First-principles data

When Sc7InN8 in Pmmm is calculated with r2SCAN+D3(BJ)-ATM, the calculated widest gap near the Fermi level is 0.676 eV and the calculated gap between filled and empty levels is 0.676 eV.
We ran HSE06 on the (100) surface of V2Mo5 in C2/m (9.6 Å film) and found that its calculated band gap is 0.00 eV.
We ran HSE06 on W at the La position (WLa) in rhombohedral LaAlO₃ (sublattice concentration 1/8) (remark: doubtful) and found that its calculated widest gap near the Fermi level is 3.218 eV. Measurements on undoped LaAlO3 (perovskite, R-3c) find a band gap of 5.6 eV.
We ran SOGGA on Hf at the La position (HfLa) in rhombohedral Rb₃LaCl₆ in R3̄ (sublattice concentration 1/4) (remark: doubtful: it includes the strain energy of another functional's geometry) and found that its substitution energy is 3.20 eV.
We ran PBEsol on Ti8V4Pd3Au in Cm and found that its volume is 14.9 Å³/atom.
We ran HSE06 on Ca4Pb6As6O24BrCl in P-3 and found that its shear modulus (Hill average) is 20.08 GPa, its Young's modulus (Hill average) is 54.34 GPa, its highest zone-centre vibration of the computed cell is 909.3 cm⁻¹, its energy of mixing from Ca2Pb3As3O12Cl and Ca2Pb3As3O12Br in the P63/m structure is -0.002 meV/atom, its Poisson's ratio (Hill average) is 0.353 and its longitudinal speed of sound in a polycrystal is 3.865 km/s.
When trigonal MnFeCoNi in P3m1 is calculated with MEAM (force field), the elastic constant C44 is 53.05 GPa, the Poisson's ratio (Hill average) is 0.342, the longitudinal speed of sound in a polycrystal is 5.686 km/s, the transverse speed of sound in a polycrystal is 2.788 km/s and the elastic Debye temperature is 412.5 K. Measurements on MnFeCoNi (Fm-3m) find a Poisson's ratio of 0.22 (polycrystal).
When monoclinic ordered Sb₂Se₂Te₀.₅S₀.₅ in C2/m is calculated with r2SCAN+D3(BJ), the shear modulus (Hill average) is 21.07 GPa, the Young's modulus (Hill average) is 52.38 GPa, the energy of mixing from Sb2Se2Te and Sb2Se2S in the R-3m structure is 20.82 meV/atom and the Poisson's ratio (Hill average) is 0.243.
We ran TM on a (110)-oriented film of Zr₂PdAl (~11 Å thick, outermost Al replaced by In) and found that its density of states within about 0.2 eV of the Fermi level is 0.727 states/eV per atom.
We ran r2SCAN on monoclinic Y₅W₂S₁₂ in C2/m and found that its density is 4.598 g/cm³, its mean distance to the nearest neighbour is 2.550 Å, its lattice constant a is 14.90 Å, its lattice constant b is 6.866 Å, its lattice constant c is 8.869 Å and its β of the conventional cell is 107.7 °.
When the (101̄1) face of rhombohedral Zr₂C in R3̄m (11.3 Å thick) is calculated with LDA (remark: doubtful: it includes the strain energy of another functional's geometry), the surface energy is 2.47 J/m2.
We ran PBEsol on the (0001) face of rhombohedral Fe₃Ir in R3̄m (5.1 Å thick) and found that its density of states within about 0.2 eV of the Fermi level is 1.132 states/eV per atom, its spin polarisation near the Fermi level is 1.75 % and its largest spin moment on one atom is 2.760 μB.
When the (010) face of monoclinic ZrPdGe in P2₁/m (3.9 Å thick) is calculated with HSE06, the calculated smallest direct gap is 0.411 eV.
When Al at the B position (AlB) in tetragonal Co₂B in I4/mcm (sublattice concentration 1/8) is calculated with PBEsol+DMFT, the largest lasting moment of a d shell in the paramagnet is 0.508 μB and the largest instantaneous moment of a d shell is 1.514 μB.
We ran PBEsol on S substituting for O (4-fold site) in La2ScPdO6 in C2/m (1 in 18) and found that its substitution energy is 2.69 eV.
We ran PBEsol on orthorhombic Be₂Zn₂CdSSe₄ in Imm2 and found that its mean electron effective mass is 0.16 m_e.
When the (112̄0) face of rhombohedral Sc₄IrCu₂In in R3̄m (4.6 Å thick) is calculated with PET-OMat-S (machine-learned potential), the surface energy is 1.07 J/m2.
When Zr3SnO8 in I-42m is calculated with HSE06, the formation energy is -3.06 eV/atom.
When the (100) face of K2NiF4-type Ca₂SiO₄ (5.3 Å thick) is calculated with r2SCAN+D3(BJ), the ionization energy is 4.04 eV.
We ran MS-B86bl on the (010) surface of CrIr2Rh in Ama2 (9.3 Å film) and found that its work function is 5.02 eV.
We ran HISS on monoclinic Ba₂In₂O₅ in C2/m and found that its mean electron effective mass is 0.35 m_e.
We ran r2SCAN on a neutral vacancy on the Ga sublattice (VGa) (14-fold site) in orthorhombic Lu₅Ga₃O in Fmmm (36 atoms per supercell) and found that its mean outward shift of the defect site's first shell of neighbours is 0.037 Å and its largest shift of a host atom is 0.133 Å.
We ran PET-OMAD-S (machine-learned potential) on monoclinic In₂AlPSbAs in Pm and found that its volume is 27.3 Å³/atom.
We ran r2SCAN on tetragonal Hf₂Ir₂Co₂ZnIn in P4̄m2 and found that its density of states within about 0.4 eV of the Fermi level is 0.358 states/eV per atom, its spin polarisation near the Fermi level is 28.51 % and its largest spin moment on one atom is 1.127 μB.
We ran PBEsol on the (010) face of monoclinic Ag₂HgSiS₃Se in Cm (7.9 Å thick) and found that its ionization energy is 6.06 eV.
We ran mBEEF on the (112̄0) face of trigonal ordered Ba₀.₅Sr₀.₅PdP in P3̄m1 (4.1 Å thick) (remark: doubtful: it includes the strain energy of another functional's geometry) and found that its surface energy is 0.77 J/m2.
When the (001) face of orthorhombic Ti₅C₄O in Immm (22.8 Å thick) is calculated with PBEsol, the work function is 3.59 eV.
We ran MACE-MPA-0 (machine-learned potential) on hexagonal MoCo₅ in P6̄2m and found that its lowest optical phonon at the zone centre (negative if imaginary) is 139.6 cm⁻¹.
When Zn at the Ge position (ZnGe) (site 1 of 3) in trigonal HfCo₆Ge₄Si₂ in P312 (sublattice concentration 1/12) is calculated with r2SCAN (remark: doubtful: the cells may differ in a second way, such as a distortion that only some of them made, so their differences needn't come from the stated change), the density of states within about 0.4 eV of the Fermi level is 0.516 states/eV per atom.
We ran WC on a free-standing 2D crystal of SnGe₅S₄Se₈ and found that its electron affinity is 5.53 eV.
We ran SevenNet-l3i5 (machine-learned potential) on neutral H at an interstitial site (Hᵢ) in monoclinic ordered Cs₀.₅Rb₀.₅InO in Cm (vs. pure elements, 36 atoms/cell) and found that its formation energy is 0.41 eV.
We ran v2-sregTM on the (110) surface of Hf2RhZn in P4/mmm (11.6 Å film) and found that its density of states within about 0.2 eV of the Fermi level is 0.840 states/eV per atom.